DFT results

| compound | system | theory | remark | activation barrier from the separately adsorbed reactants [eV] |
|---|---|---|---|---|
| conversion of adsorbed MoOCl4 and adsorbed aluminum into adsorbed MoOCl3 and adsorbed AlCl on Mo(321) | - | r2SCAN+rVV10//rev-vdW-DF2 | the same calculation in rev-vdW-DF2 missed its lab check; the path may rise further; only an estimate, as no saddle converged; further bonds break past the saddle | 0.30 |
| reaction Rh(C2H4)2(acac)* + O* → Rh(C2H4)2* + CH3C(O)2CHC(CH3)O* on Rh(111) | acac: acetylacetonate | rev-vdW-DF2 | this method missed its lab check; only an estimate, as no saddle converged | 1.57 |
| reaction Ir(chd)* + O* → Ir(cyclo[CH2CHCHCHCHCH])* + OH* on Ir(211) | chd: 1,3-cyclohexadiene | RPBE//rev-vdW-DF2 | - | 1.24 |
| the reaction CH3N(CH3)CH2C(CH2)O* + O* → CH3N(CH3)CHC(CH2)O* + OH* on Cu(111) | - | optB88-vdW//rev-vdW-DF2 | the same calculation in rev-vdW-DF2 missed its lab check | 0.74 |